Simulation summary

compound & symmetry & functional & remark & volume per atom [Å³/atom] \\
\hline
AuRh & Fddd & HSE06 & doubtful & 15.7 \\